Calculated properties

| formula | space group | case | method | remark | result |
|---|---|---|---|---|---|
| VSi2 | No. 180 | V randomly substituted for Si, concentration 5% on the silicon sublattice, 3.2 per 100 sites overall | PBEsol | - | smallest nearest-neighbour separation between vanadium atoms 2.46 Å; shortest V–Si distance 2.45 Å; smallest nearest-neighbour separation between silicon atoms 2.44 Å |
| β-Ga2O3 (C2/m) with Zr on 2.5% of the Ga sites (9.5×10²⁰ cm⁻³) | - | periodic array of neutral dopants, site beside 6 O, at the undoped r2SCAN lattice, no spin-orbit coupling | TASK on r2SCAN geometries | not checked against measurements | center of gravity of the zirconium d level in the conduction band referenced to the valence band maximum 5.84 eV; Zr d-band minimum in the conduction band (relative to E_V) 5.61 eV; Zr d-level top in the CB (relative to VBM) 6.04 eV; Zr d-level filling in the conduction band 0.0 %; Zr weight (Zr d level in CB) 69 % |
| gaseous Si(tBu)Cl2⁻ | - | singlet, anion of: (tert-butyl)dichlorosilicon | ωB97X-D3(BJ) | - | Si partial atomic charge (Hirshfeld) -0.04 e; Hirshfeld charge q(tBu) -0.36 e; Hirshfeld charge per Cl atom -0.30 e |
| gaseous GeOF | - | name: fluorooxogermanium | ωB97M-V//ωB97X-D3(BJ) | - | E(anion, optimized) − E(anion, neutral geometry) -0.22 eV |
| hydrogen ion (proton) bound to O at the 180° ferroelectric domain wall on (100) in polar orthorhombic (Pca2₁) HfO2 | - | with the tetragonal pattern reversed and the polar layers in register, charge +1, defect at (0.25, 0.75, 0.25) of the non-polar parent's cell, 3-fold O site, one defect per 51 Å² of wall | PBEsol on r2SCAN+rVV10 geometries | not checked against measurements; uncorrected for its images' field, which can attract the wall | defect–domain-wall binding energy (positive = attractive) 0.337 eV; energy difference between the two domains (absolute value) 0.002 eV |
| formation of cyclo[C(CH2CH3)CH2CH2CH2CH2CH]* and H* from cyclo[C(CH2CH3)CH2CH2CH2CH2CH2]* on the Ru(10-11) facet | - | - | harmonic transition-state theory on rev-vdW-DF2 | this method missed its lab check on barriers | 200 °C forward rate constant, log10(k/s⁻¹) 12.8; 300 °C forward rate constant, log10(k/s⁻¹) 12.9; 400 °C forward rate constant, log10(k/s⁻¹) 13.0; base-10 logarithm of the per-site reverse rate constant in s⁻¹ at 300 °C and unit coverages 5.8 |
| a-SiO2 with a surface OH coverage of 4.1 per nm² | - | (cyclopentadienyl)tris(dimethylamido)hafnium adsorbed on a full inhibitor layer of butyl(dimethylamino)dimethylsilane (bound by SiMe2(nBu)(NMe2) + H* → SiC6H15* + C2H7N; 2.1 per nm²), 1.45 nm² periodic slab model | r2SCAN+rVV10 | not checked against measurements; one patch of a glass that a learned potential made; the slab has a lower form | molecular adsorption energy (negative if bound) -0.76 eV |
| surface reaction COOH(a) → CO(a) + OH(a) over Si-terminated IrSi(011) (axes b < a < c) | - | - | r2SCAN+rVV10//rev-vdW-DF2 | not checked against measurements | reaction energy for separately adsorbed reactants and products -0.72 eV |
| monoclinic HfO2 | P21/c | La on Hf's site next to a vacancy of O, on the O site with 3 Hf neighbours at a mean 2.08 Å, net spin 1 μB at charge 0 and 0 μB at charge -1 | DD-r2SCAN | such values missed their lab check | vertical transition energy for radiative electron capture, initial charge state 0 0.53 eV; Franck-Condon photoionization energy for electron release from charge -1 2.44 eV |
| BH2(ads) on Ni(111) | - | - | optB88-vdW//rev-vdW-DF2 | the same calculation in rev-vdW-DF2 missed its lab check | formation energy relative to BH3(g) and H2(g) -1.67 eV |
| 4H-SiC | - | C on the Si site next to a Si-site vacancy, 4H polytype, charge -2, spin 1, on the hexagonal site of Si and the quasi-cubic site of Si, about C1 symmetry, nucleus: Si with 4 C at 1.83 to 1.93 Å, 3.53 Å from the atom with the most spin | DD-PBE0 on HSE06 geometries | the isotropic part lacks core polarization | isotropic hyperfine interaction with the ²⁹Si nucleus 13.4 MHz; A_dip(²⁹Si) (A∥ = A_iso + 2A_dip) 0.17 MHz |
| NO adsorbed on Al-terminated γ-TiAl(110) | - | - | detailed balance with unit sticking on r2SCAN+rVV10//rev-vdW-DF2 | the same calculation in rev-vdW-DF2 missed its lab check on binding energies; the slab's lower magnetic state isn't used | log10 of the rate constant for desorption in s⁻¹ at 200 °C -23.7; log10 of the rate constant for desorption in s⁻¹ at 300 °C -16.5; log10 of the rate constant for desorption in s⁻¹ at 400 °C -11.6 |
| polar orthorhombic (Pca21) HfO2 with Gd on 3.12% of the cation sites and Nb on 3.12% of the cation sites | - | cell relaxed to zero stress, single Hf30GdNbO64 SQS, all units switched together through Pbcm, oxygen penetrating the cation planes | r2SCAN+rVV10 | 4f levels left out | average volume per cation in the transition-state structure 32.46 Å^3; calculated bandgap (at the transition state) 3.72 eV |
| p(2×1)-O/Mo(110) (0.5 ML, threefold hollow) | - | O atom (bonded to C and Al, and to 2 Mo of the surface) of intact adsorbed AlMe2(OiPr), areal coverage of 0.89 per square nanometer | r2SCAN ΔSCF on r2SCAN+rVV10 geometries | its lab check passed, but had no case like this; at best metastable, as a reacted form is lower | E_B(O 1s) (E_F = 0, calibrated to one experimental line) 531.70 eV |
| [Hg(C2H3N3)(OH)(H2O)2]⁺ in aqueous solution | - | seesaw, singlet, ligand bound by 1 ring N, protonated at ring N; ligand, in any protonation state: 1,2,4-triazole | ωB97M-V/SMD//B3LYP-D4 with 12 explicit outer waters | - | total IAO charge on the outer water molecules 0.17 e |
| gas-phase dissociative ionization e⁻ + SiH2(OMe)2 → SiH2(OMe) + OCH3⁺ (rearranged) + 2 e⁻ | - | - | PBE0-D3(BJ)//ωB97X-D3(BJ) | not checked against measurements | E_th (thermochemical, 0 K) 12.09 eV |